cubic ZrCu3S4 (P-43m, #215), on the lattice of ZrAg3S4 by GGA-PBEsol → K0 11 GPa